Calculated properties

At the MS2 level, PbGeTi$_2$O$_6$ (I4mm) shows a harmonic mean of the directional hole effective masses of 0.851 m_0.

At the optB88-vdW level, Al$_5$GaSb$_6$ (Cm) shows a harmonic mean of the directional hole effective masses of 0.151 m_0.

According to mBJ, PbCdTe$_2$ (P3m1) (on the lattice of CdHgTe2) has a harmonic mean of the directional hole effective masses of 0.430 m_0.

At the DFT-LDA level, alpha-HgS (-1% biaxial strain in the (0001) plane) shows a harmonic mean of the directional hole effective masses of 0.595 m_0, a ΔE vs. the undeformed cell of 0.999 meV per atom and an average in-plane stress (tensile positive) of -0.573 GPa.